The reaction Mg-O + HF → Mg-F + H-O of one molecule with one Mg-O bond in amorphous MgSiO3 (at one 2.02 Å bond picked for a low product, with the attacked Mg bonded to 5 O, and the leaving O to 1 Si and 2 Mg at angles of 91° and 137° to the bond) was studied in rev-vdW-DF2 on r2SCAN+rVV10 geometries (remark: the same calculation in r2SCAN+rVV10 missed its lab check on reaction energies; a learned potential made the glass; other bonds change too; the search is unsure in glasses with a metal; counted from a lower form of the glass), where its E(product) − E(empty glass) − E(free molecule) equals -1.63 eV.
Within RPBE//rev-vdW-DF2, Al(CH₃)₂Br* → Al(CH₃)Br* + CH₃* on Mo(321) (remark: this method puts whole depositions too far uphill) is found to have a reaction energy for separately adsorbed reactants and products of -0.56 eV.
Within RPBE//r2SCAN+rVV10, the etch step (*Ge)2SiF2 → the surface without it + SiF2(g) (SiF2 leaving; once the site has reacted with 1 F2) on Si₀.₅Ge₀.₅(100)(2×1) with one F per dimer atom (Si site, starting bonds (Å): F 1.58, F 1.59, Ge 2.37, Ge 2.37, cell 1.22 nm²) (remark: r2SCAN+rVV10 missed its lab check on desorption; one random arrangement of the alloy) is found to have a ΔE_rxn including desorption of the products of 1.33 eV.
the decomposition of surface-bound CH₃N(CH)CHCH(O)N(CH₃)CH₃ to surface-bound CH₃N(C)CHCH(O)N(CH₃)CH₃ and hydrogen adatom on Co(0001) was studied in r2SCAN+rVV10//rev-vdW-DF2 (remark: not checked against measurements), where its reaction energy for separately adsorbed reactants and products equals -0.04 eV.
The reaction Ru(EtCp)(dmpd) → Ru(dmpd)* + EtCp* (Ru(EtCp)(dmpd) = (2,4-dimethylpentadienyl)(ethylcyclopentadienyl)ruthenium) at a full inhibitor layer of trimethoxy(propyl)silane (bound by Si(nPr)(OMe)3 → SiC5H13O2* + CH3O*; 1.7 per nm²) on bare TiN(100) surface (cell footprint 1.78 nm²) was studied in rev-vdW-DF2//r2SCAN+rVV10 (remark: not checked against measurements; a product has no bond to the surface, and might desorb; a spectator ligand has slipped on or left its metal), where its reaction energy before product desorption, relative to the separated reactants equals 1.43 eV.
The reaction SiH2CH3* + H* → SiH2* + CH4(g) (elimination from an adsorbed fragment; the group's CH3 leaves with the other site's H) at two bonded surface atoms (Si-SiH2CH3 and Si-H) on silicon (110) passivated with hydrogen except at the sites involved (calculated in a cell of 1.25 square nanometers) was studied in rev-vdW-DF2//r2SCAN+rVV10 (remark: not checked against measurements; other bonds change too; the path's product lies well above the lowest), where its energy of reaction including desorption of the gaseous product equals 2.05 eV and its volatile by-product desorption energy equals 0.13 eV.
Within rev-vdW-DF2//r2SCAN+rVV10, the reaction Ru(EtCp)2 → C14H17Ru* + H* (by C-H scission; Ru(EtCp)2 = bis(ethylcyclopentadienyl)ruthenium) at a full inhibitor layer of isopropanol (bound by iPrOH → C3H7O* + ½ H2; 3.8 per nm²) on clean ruthenium (0001) surface (cell footprint 1.57 nm²) (remark: not checked against measurements; the inhibitors move aside, over an unknown barrier) is found to have a reaction energy before product desorption, relative to the separated reactants of 0.13 eV.
Within ωB97M-V//r2SCAN+rVV10, the reaction OH* + Hacac → acac* + H2O (Hacac = acetylacetone (enol)) on amorphous TiO2 with 4.1 OH per nm² (1.46 nm² cell) (remark: not checked against measurements; one patch of a glass that a learned potential made) is found to have a reaction energy before product desorption, relative to the separated reactants of -1.32 eV, a reaction energy including product desorption, relative to the separated reactants of -0.01 eV, an E(separated products) − E(separated reactants), with the surface annealed of -0.50 eV and an energy required to desorb the gaseous product of 1.31 eV.
the breakup of surface-bound CH₃O into an adsorbed CH₃ fragment and one oxygen adatom on the scandium/silicon-terminated (010) face of ScSi (c the shortest axis, b the longest) was studied in RPBE//rev-vdW-DF2 (remark: not checked against measurements; the program warned about an electronic state), where its reaction energy for separately adsorbed reactants and products equals -0.73 eV.
The reaction Mg-O + H2O → Mg-OH + H-O of one molecule with one Mg-O bond in CaMgSi₂O₆ with an amorphous structure (at one 1.91 Å bond picked as typical, with the attacked Mg bonded to 4 O, and the leaving O to 1 Si, 1 Mg and 1 Ca at angles of 98° and 142° to the bond) was studied in r2SCAN on r2SCAN+rVV10 geometries (remark: the same calculation in r2SCAN+rVV10 missed its lab check on reaction energies; a learned potential made the glass; other bonds change too; the search is unsure in glasses with a metal; the attacked bond doesn't fully break), where its E(product) − E(empty glass) − E(free molecule) equals 0.85 eV.
Within optB88-vdW//r2SCAN+rVV10, the reaction MoOCl4 → MoOCl3* + Cl* on a-Al₂O₃ with 7.2 F/nm² (cell footprint 1.11 nm²) (remark: not checked against measurements; one patch of a glass that a learned potential made; the slab has a lower form) is found to have a reaction energy before product desorption, relative to the separated reactants of -1.03 eV.
Within optB88-vdW//rev-vdW-DF2, PO* + * → O* + P* on Al-terminated RuAl(100), with * a surface site (remark: not checked against measurements) is found to have a reaction energy for separately adsorbed reactants and products of -0.88 eV.
Within ωB97M-V//r2SCAN+rVV10, the reaction O-H* + HfCp(NMe2)3 → O-Hf(C5H5)(NMe2)2* + HNMe2 (HfCp(NMe2)3 = (cyclopentadienyl)tris(dimethylamido)hafnium) at a full inhibitor layer of butanoic acid (bound by nPrCOOH + OH* → C4H7O2* + H2O; 3.4 per nm²), less one molecule per cell, on amorphous SiO2 with 4.1 OH per nm² (1.45 nm² cell) (remark: not checked against measurements; one patch of a glass that a learned potential made; the slab has a lower form) is found to have a reaction energy before product desorption, relative to the separated reactants of -2.46 eV.
Within RPBE//rev-vdW-DF2, NH₃_ads → NH₂_ads + H_ads on silicon-terminated tetragonal MoSi₂(112) (remark: not checked against measurements) is found to have a reaction energy for separately adsorbed reactants and products of -0.58 eV.
The reaction [C6H6N]* + HfCl4 → Cl* + [C6H6N]HfCl3 at a full inhibitor layer of aniline (bound by aniline → C6H6N* + H*; 4.5 per nm²), less one molecule per cell, on clean C54-TiSi₂(001) surface (cell footprint 1.57 nm²) was studied in rev-vdW-DF2//r2SCAN+rVV10 (remark: not checked against measurements; the slab has a lower form), where its reaction energy including product desorption, relative to the separated reactants equals 0.43 eV.
Within optB88-vdW//rev-vdW-DF2, the reaction Ru(CH3C(O)CC(CH3)O)(acac)* → Ru(acac)* + CH3C(O)CC(CH3)O* on Ru/Si-terminated CsCl-type RuSi(110) (acac: acetylacetonate) (remark: this method puts whole depositions too far uphill) is found to have a reaction energy for separately adsorbed reactants and products of -0.08 eV.